Simulation summary

Within r2SCAN, substitutional Ge on the Si site at the interstitial-type Frank partial dislocation in Si [#227] (Burgers vector 1/3⟨111⟩, line along ⟨110⟩, fault plane (111), core structure: 5/7 ring, with every atom fourfold, one defect per 15.4 Å of line) (remark: this method missed its lab check) is found to have a binding energy to the dislocation (positive if they attract, charge 0) of 0.13 eV. Within r2SCAN, Te on As's site at the As core of the 90° Shockley partial in GaAs [F-43m] (Burgers vector 1/6⟨112⟩, line along ⟨110⟩, glide plane (111), core structure: glide set, with the double-period reconstruction, one defect per 16.0 Å of line) (remark: this method missed its lab check in Si; includes the potential of a charged line, which depends on the cell) is found to have a binding energy to the dislocation (positive if they attract, Fermi level at mid-gap, charge -1 at the core and +1 in the bulk) of 0.33 eV and a binding energy to the dislocation (positive if they attract, charge +1) of -0.04 eV. Within r2SCAN, substitutional Ga on the Si site at the C core of the basal 30° Shockley partial dislocation in SiC [#186] (4H polytype, Burgers vector 1/3⟨1-100⟩, line along ⟨11-20⟩, glide plane (0001), core structure: glide set, with its core atoms paired along the line, one defect per 12.3 Å of line) (remark: this method missed its lab check in Si) is found to have a binding energy to the dislocation (positive if they attract, Fermi level 0.44 eV above the valence band) of 0.53 eV and a binding energy to the dislocation (positive if they attract, Fermi level 1.85 eV above the valence band) of 0.41 eV. Within RPBE on PBEsol geometries, Ge_Mo at the 1/2⟨111⟩ edge dislocation in Mo [#229] (Burgers vector b = 1/2⟨111⟩, ξ = ⟨112⟩, glide on (110), linear defect density of 1 per 7.7 Å) (remark: the same calculation in r2SCAN missed its lab check in other metals) is found to have a binding energy to the dislocation (positive if they attract) of 0.87 eV. Within r2SCAN, C on Ge's site at the 30° Shockley partial in Ge [Fd-3m] (Burgers vector 1/6⟨112⟩, line along ⟨110⟩, glide plane (111), core structure: glide set, with its core atoms paired along the line, one defect per 16.1 Å of line) (remark: this method missed its lab check in Si) is found to have a binding energy to the dislocation (positive if they attract, Fermi level 0.09 eV above the valence band) of 0.57 eV and a binding energy to the dislocation (positive if they attract, Fermi level 0.23 eV above the valence band) of 0.57 eV. Al_Ir at the 1/2⟨110⟩ edge dislocation in Ir [#225] (Burgers vector b = 1/2⟨110⟩, ξ = ⟨112⟩, glide on (111), linear defect density of 1 per 9.4 Å) was studied in PBEsol (remark: the same calculation in r2SCAN missed its lab check in other metals), where its binding energy to the dislocation (positive if they attract) equals 0.49 eV.